L12 Al₃Sc Σ5 (310)[001] symmetric tilt boundary with Ag replacing Al, solute coverage of 0.95 nm⁻² by DFT (r2SCAN) (remark: not checked against measurements) -> segregation energy at the most favorable site relative to the corresponding bulk Al₃Sc site, negative if segregating -0.55 eV